Computed values

With ωB97M-V//ωB97X-D3(BJ), we obtain for gaseous GeCl2(NHtBu) (name: (tert-butylamido)dichlorogermanium) (remark: not checked against measurements) an EA_ad of 3.14 eV.